Within HSE06 hybrid DFT, AgCuAl3 [I4mm, no. 107] (remark: doubtful: it includes the strain energy of another functional's geometry) is found to have an energy of formation of -0.04 eV/atom.
LaScNi4 [P6/mmm, no. 191] was studied in r2SCAN meta-GGA, where its energy of formation equals -0.30 eV/atom.
TaNb2MoW12 [Fmmm, no. 69] was studied in HSE06 hybrid DFT (remark: doubtful: it includes the strain energy of another functional's geometry), where its energy of formation equals -0.05 eV/atom.
Within MS-B86bl, Fe6AlGaB [P-6, no. 174] (remark: doubtful: it includes the strain energy of another functional's geometry) is found to have an energy of formation of -0.19 eV/atom.
Within r2SCAN meta-GGA, LaGe3 [R-3m, no. 166] is found to have an energy of formation of -0.48 eV/atom.
CeOBiS2 [P4/nmm] was studied in MACE-MPA-0 (machine-learned potential), where its energy of formation equals -1.79 eV/atom.
Within MACE-MPA-0 (machine-learned potential), Cs2CuBrCl6 [I4/mmm] is found to have an energy of formation of -1.16 eV/atom.
Within DFT-LDA, Ge3As2P [C2/m, no. 12] (remark: doubtful: it includes the strain energy of another functional's geometry) is found to have an energy of formation of -0.01 eV/atom.